Within r²SCAN, amorphous SiO₂/largely crystalline HfO₂ with a mixed oxide layer of 75% Ti and 25% Ge (remark: a learned potential made the glass) is found to have a ΔVT of -0.078 V, a thickness increase of 2.517 Å and a per-cation energy referenced to the corresponding crystalline oxide of 0.253 eV.

Within r²SCAN, amorphous SiO₂/largely crystalline HfO₂ with a mixed oxide layer of 75% Th and 25% B (remark: a learned potential made the glass) is found to have a ΔVT of -0.376 V, a thickness increase of 2.928 Å and a per-cation energy referenced to the corresponding crystalline oxide of 0.416 eV.

SiO₂(amorphous)/HfO₂(largely crystalline) with a layer of LaO_x containing 3.6×10¹⁴ cations/cm² was studied in r²SCAN (remark: a learned potential made the glass; this method failed its lab check), where its ΔVT equals -0.358 V, its thickness increase equals 1.508 Å and its per-cation energy referenced to the corresponding crystalline oxide equals -0.604 eV.

amorphous SiO₂/largely crystalline HfO₂ with a mixed oxide layer of 75% Dy and 25% Sc was studied in r²SCAN (remark: a learned potential made the glass), where its ΔVT equals -0.432 V, its thickness increase equals 2.452 Å and its per-cation energy referenced to the corresponding crystalline oxide equals 0.030 eV.

amorphous SiO₂/largely crystalline HfO₂ with a mixed oxide layer of 75% Y and 25% B was studied in r²SCAN (remark: a learned potential made the glass), where its ΔVT equals -0.289 V, its thickness increase equals 2.427 Å and its per-cation energy referenced to the corresponding crystalline oxide equals -0.055 eV.

Within r²SCAN, amorphous SiO₂/largely crystalline HfO₂ with a mixed oxide layer of 50% Ba and 50% Ta (remark: a learned potential made the glass) is found to have a ΔVT of -0.731 V, a thickness increase of 3.189 Å and a per-cation energy referenced to the corresponding crystalline oxide of -0.919 eV.

Within r²SCAN, amorphous SiO2/largely crystalline HfO2 with an oxide layer of 75% Ta and 25% Dy (remark: a learned potential made the glass) is found to have a ΔVT of -0.129 V, a thickness increase of 3.138 Å and a per-cation energy referenced to the corresponding crystalline oxide of 0.031 eV.

Within r²SCAN, amorphous SiO2/largely crystalline HfO2 with an oxide layer of 50% Be and 50% V (remark: a learned potential made the glass) is found to have a ΔVT of 0.004 V, a thickness increase of 2.351 Å and a per-cation energy referenced to the corresponding crystalline oxide of 0.193 eV.

amorphous SiO₂/largely crystalline HfO₂ with a mixed oxide layer of 75% Mg and 25% Ge was studied in r²SCAN (remark: a learned potential made the glass), where its ΔVT equals -0.305 V, its thickness increase equals 1.769 Å and its per-cation energy referenced to the corresponding crystalline oxide equals 0.135 eV.

Within r²SCAN, an a-SiO₂/largely crystalline HfO₂ stack with a dipole layer of ZrO_x (remark: a learned potential made the glass) is found to have a ΔVT of -0.075 V, a thickness increase of 2.631 Å and a per-cation energy referenced to the corresponding crystalline oxide of 0.368 eV.

Within r²SCAN, amorphous SiO₂/largely crystalline HfO₂ with a mixed oxide layer of 75% Te and 25% Zr (remark: a learned potential made the glass) is found to have a ΔVT of -0.697 V, a thickness increase of 3.362 Å and a per-cation energy referenced to the corresponding crystalline oxide of -0.151 eV.

amorphous SiO₂/largely crystalline HfO₂ with a mixed oxide layer of 75% Lu and 25% Ge was studied in r²SCAN (remark: a learned potential made the glass), where its ΔVT equals -0.256 V, its thickness increase equals 2.485 Å and its per-cation energy referenced to the corresponding crystalline oxide equals 0.191 eV.

amorphous SiO2/largely crystalline HfO2 with an oxide layer of 75% Ta and 25% Be was studied in r²SCAN (remark: a learned potential made the glass), where its ΔVT equals -0.051 V, its thickness increase equals 2.752 Å and its per-cation energy referenced to the corresponding crystalline oxide equals 0.274 eV.

Within r²SCAN, amorphous SiO2/largely crystalline HfO2 with an oxide layer of 75% Y and 25% Sc (remark: a learned potential made the glass) is found to have a ΔVT of -0.371 V, a thickness increase of 2.417 Å and a per-cation energy referenced to the corresponding crystalline oxide of 0.015 eV.

amorphous SiO₂/largely crystalline HfO₂ with a mixed oxide layer of 75% Ge and 25% Pr was studied in r²SCAN (remark: a learned potential made the glass), where its ΔVT equals -0.194 V, its thickness increase equals 2.721 Å and its per-cation energy referenced to the corresponding crystalline oxide equals 0.060 eV.

amorphous SiO₂/largely crystalline HfO₂ with a mixed oxide layer of 50% La and 50% Li was studied in r²SCAN (remark: a learned potential made the glass), where its ΔVT equals -0.989 V, its thickness increase equals 1.917 Å and its per-cation energy referenced to the corresponding crystalline oxide equals -0.657 eV.

Within r²SCAN, amorphous SiO2/largely crystalline HfO2 with an oxide layer of 75% B and 25% Li (remark: a learned potential made the glass) is found to have a ΔVT of -0.619 V, a thickness increase of 1.852 Å and a per-cation energy referenced to the corresponding crystalline oxide of -0.177 eV.

SiO₂(amorphous)/HfO₂(largely crystalline) with a layer of GdO_x containing 10.9×10¹⁴ cations/cm² was studied in r²SCAN (remark: a learned potential made the glass; this method failed its lab check), where its ΔVT equals -0.701 V, its thickness increase equals 3.941 Å and its per-cation energy referenced to the corresponding crystalline oxide equals -0.099 eV.

amorphous SiO2/largely crystalline HfO2 with an oxide layer of 75% Sr and 25% Mo was studied in r²SCAN (remark: a learned potential made the glass), where its ΔVT equals -0.851 V, its thickness increase equals 2.967 Å and its per-cation energy referenced to the corresponding crystalline oxide equals -1.025 eV.

amorphous SiO₂/largely crystalline HfO₂ with a mixed oxide layer of 50% Ge and 50% Tl was studied in r²SCAN (remark: a learned potential made the glass), where its ΔVT equals -0.809 V, its thickness increase equals 2.693 Å and its per-cation energy referenced to the corresponding crystalline oxide equals -0.323 eV.

Within r²SCAN, amorphous SiO2/largely crystalline HfO2 with an oxide layer of 50% P and 50% Zr (remark: a learned potential made the glass) is found to have a ΔVT of -0.347 V, a thickness increase of 3.283 Å and a per-cation energy referenced to the corresponding crystalline oxide of -0.268 eV.

SiO₂(amorphous)/HfO₂(largely crystalline) with a layer of GeO_x containing 10.9×10¹⁴ cations/cm² was studied in r²SCAN (remark: a learned potential made the glass; this method failed its lab check), where its ΔVT equals -0.323 V, its thickness increase equals 4.020 Å and its per-cation energy referenced to the corresponding crystalline oxide equals 0.393 eV.

a-SiO₂/largely crystalline HfO₂ with a layer of (Pm,Sm)Ox, Pm:Sm = 50:50, at 10.9×10¹⁴ cations/cm² was studied in r²SCAN (remark: a learned potential made the glass; this method failed its lab check), where its ΔVT equals -0.766 V, its thickness increase equals 4.096 Å and its per-cation energy referenced to the corresponding crystalline oxide equals -0.196 eV.

SiO₂(amorphous)/HfO₂(largely crystalline) with a layer of UO_x containing 3.6×10¹⁴ cations/cm² was studied in r²SCAN (remark: a learned potential made the glass; this method failed its lab check), where its ΔVT equals -0.295 V, its thickness increase equals 2.065 Å and its per-cation energy referenced to the corresponding crystalline oxide equals 0.389 eV.

Within r²SCAN, amorphous SiO₂/largely crystalline HfO₂ with a mixed oxide layer of 75% Sn and 25% Mg (remark: a learned potential made the glass) is found to have a ΔVT of -0.098 V, a thickness increase of 2.433 Å and a per-cation energy referenced to the corresponding crystalline oxide of 0.625 eV.

amorphous SiO2/largely crystalline HfO2 with an oxide layer of 75% Ba and 25% Ti was studied in r²SCAN (remark: a learned potential made the glass), where its ΔVT equals -1.033 V, its thickness increase equals 2.960 Å and its per-cation energy referenced to the corresponding crystalline oxide equals -1.237 eV.

amorphous SiO2/largely crystalline HfO2 with an oxide layer of 50% C and 50% Sr was studied in r²SCAN (remark: a learned potential made the glass), where its ΔVT equals -0.908 V, its thickness increase equals 3.032 Å and its per-cation energy referenced to the corresponding crystalline oxide equals -0.780 eV.

amorphous SiO2/largely crystalline HfO2 with an oxide layer of 75% Ti and 25% Tb was studied in r²SCAN (remark: a learned potential made the glass), where its ΔVT equals -0.127 V, its thickness increase equals 2.480 Å and its per-cation energy referenced to the corresponding crystalline oxide equals 0.064 eV.

Within r²SCAN, amorphous SiO2/largely crystalline HfO2 with an oxide layer of 50% Cs and 50% Hg (remark: a learned potential made the glass) is found to have a ΔVT of -1.656 V, a thickness increase of 3.236 Å and a per-cation energy referenced to the corresponding crystalline oxide of -1.076 eV.

Within r²SCAN, amorphous SiO2/largely crystalline HfO2 with an oxide layer of 50% Ce and 50% W (remark: a learned potential made the glass) is found to have a ΔVT of -0.465 V, a thickness increase of 3.689 Å and a per-cation energy referenced to the corresponding crystalline oxide of 0.353 eV.

amorphous SiO₂/largely crystalline HfO₂ with a mixed oxide layer of 75% La and 25% Al was studied in r²SCAN (remark: a learned potential made the glass), where its ΔVT equals -0.486 V, its thickness increase equals 2.662 Å and its per-cation energy referenced to the corresponding crystalline oxide equals -0.360 eV.

amorphous SiO₂/largely crystalline HfO₂ with a mixed oxide layer of 75% Mg and 25% Zr was studied in r²SCAN (remark: a learned potential made the glass), where its ΔVT equals -0.155 V, its thickness increase equals 1.751 Å and its per-cation energy referenced to the corresponding crystalline oxide equals 0.140 eV.